Calculated properties

* magnesium zirconate in R-3, rhombohedral: HSE calculated band gap E_g 6.24 eV
* SrReGe in P4/nmm: GGA-PBEsol near-Fermi-level density of states (DOS, window half-width ≈ 0.2 eV) 1.082 states/eV per atom
* iron monoaluminide in Cmcm, orthorhombic: HSE lowest optical-branch frequency at the BZ center (negative for an imaginary mode) 107.1 1/cm
* CdHg3ZnSTe4 in Cm: r²SCAN volume per atom 31.7 Å³ per atom
* TaAgPd in Ama2, orthorhombic: GGA-PBEsol crystal density 13.73 g/cm^3, mean nearest-neighbour (NN) spacing 2.763 Å, a-axis length 4.636 Å, b 4.891 Å, c-axis length 8.433 Å, average distance d_avg from Pd to the 10 nearest atoms 2.800 Å
* LiTaIrAl in F-43m, cubic, at 12 GPa: Hartree-Fock calculated E_g^dir 7.251 eV
* LiBeAs in P4/nmm, tetragonal: GGA-PBEsol calculated band gap E_g 0.92 eV
* Au2Ga2SSe3 in C2, monoclinic: r²SCAN formation energy per atom -0.43 eV per atom